First-principles data

Calculations on CaOsS3 in I4/mcm with MACE-MPA-0 (machine-learned potential) yield a Hill-averaged shear modulus G_H of 30.34 GPa, an aggregate Young's modulus Y (VRH) of 83.23 GPa, a single-crystal elastic constant C11 of 190.0 GPa, a single-crystal elastic constant C12 of 86.91 GPa, a single-crystal elastic constant C13 of 62.30 GPa and a single-crystal elastic constant C33 of 174.6 GPa.
Calculations on a 2D sheet of ordered W0.5Mo0.5STe (isotropic in-plane strain of +2.4%) with r²SCAN yield a calculated E_g^dir of 1.111 eV.
Calculations on ordered Si2.5Ge0.5N4 in Pm with PET-MAD-S 1.6 (machine-learned potential) yield an atomic volume of 10.7 A^3/atom.
Calculations on KO6Ti2Y in Amm2 with PBEsol yield a m_e* of 1.19 m_0.